DFT results

| crystal | space group | functional | remark | E_f [eV/atom] |
|---|---|---|---|---|
| C5 Nb1 Si3 W1 | P3m1 | LDA | doubtful: it includes the strain energy of another functional's geometry | 0.06 |
| Al4 Cd1 Sb4 Se1 | R3m | SevenNet-0 (machine-learned potential) | - | -0.29 |